Simulation summary

With DFT (r2SCAN), we obtain for cubic perovskite barium germanate (at 8 GPa) a volume of 11.5 Å³ per atom. Calculations on Cd3ZnS3Se in Imm2 with DFT-PBEsol yield a volume of 24.0 Å³ per atom. With PET-OMAD-S (machine-learned potential), we obtain for In2AsSb in P-4m2 (+3% biaxial strain in the (001) plane) a volume of 32.0 Å³ per atom. With r²SCAN+rVV10, we obtain for Al3B3N5P in P3m1 a volume of 9.5 Å³ per atom. Calculations on GaAl2NSb2 in P3m1 with WC yield a volume of 22.6 Å³ per atom. With SevenNet-l3i5 (machine-learned potential), we obtain for MnCoNi6 in R-3m a volume of 11.0 Å³ per atom. With DFT (LDA), we obtain for SnGe3O8 in Immm a volume of 10.1 Å³ per atom. With PET-OMAD-S (machine-learned potential), we obtain for InAlAsSb in R3m a volume of 28.6 Å³ per atom. Calculations on GeSiO4 in P-421m with PET-OMat-S (machine-learned potential) yield a volume of 8.9 Å³ per atom. With DFT-PBEsol, we obtain for W3MoGeSi7 in Imm2 (ε_biax = +2.4% in the (001) plane) a volume of 14.1 Å³ per atom. Calculations on InGa5N6 in P3m1 with DFT-PBE yield a volume of 12.5 Å³ per atom. With DFT-PBEsol, we obtain for SnGeSi2O8 in Pmmm a volume of 9.3 Å³ per atom. With DFT-PBE, we obtain for TiNbO4 in P-4m2 (at 2.5 GPa) a volume of 10.4 Å³ per atom. With DFT-PBE, we obtain for CdHgSbCl in P3m1 (at 0.5 GPa) a volume of 34.8 Å³ per atom. Calculations on TaNbCN in P4/mmm (+4.5% uniaxial strain along [001]) with SCAN yield a volume of 11.3 Å³ per atom. Calculations on FeSi-type ruthenium monosilicide in P213 (ε_biax = -1.5% in the (001) plane) with DFT-PBEsol yield a volume of 12.7 Å³ per atom.